Calculated properties

## ordered CdS0.5Se0.5 in P4/mmm, #123
r²SCAN+rVV10 results
remark: doubtful: the gap is so narrow that the bands may be crossed or inverted
theoretical band gap: 0.09 eV

## ordered PbS0.25Se0.5Te0.25 in Pmmm, #47
DFT-LDA results
bulk modulus: 58 GPa

## YLiNCl in R3m, #160
PBE0@PBE results
theoretical widest gap near the Fermi level: 5.513 eV
theoretical gap between filled and empty levels: 5.513 eV

## B2 ScAg in Pm-3m
DFT (PBEsol) results
lattice constant a: 3.381 Å
density: 6.566 g/cm³
mean distance to the nearest neighbour: 2.928 Å
shortest distance between two atoms: 2.928 Å
expt.: a = 3.412 Å (CsCl type, 298 K)

## ordered Ge1.5Si1.5N4 in Pm, #6, Al-for-Ge substitution (site 2 of 3), 1-in-6 replacement
DFT (PBEsol) results
substitution energy: -1.01 eV

## hcp nickel (10-10) surface in P6_3/mmc, #194, thickness t = 17.2 Å
DFT (PBE) results
mean distance to the nearest neighbour: 2.459 Å
distance between the film's outermost nuclei: 15.55 Å
shortest distance between two atoms: 2.409 Å

## clinocervantite (antimony tetroxide), (001)-oriented surface, thickness t = 6.5 Å
PBE+D3(BJ) results
work function: 4.84 eV

## Ge7C in P-43m, #215, B-for-C substitution, 1-in-4 replacement
DFT (PBEsol) results
lattice constant a: 5.422 Å
mean distance from the doped site to its 4 nearest neighbours: 2.158 Å
change in volume per atom: 0.421 %